DFT results

DFT (r2SCAN) run on LaAlTeO6 in P312 finished: bulk modulus K = 150 GPa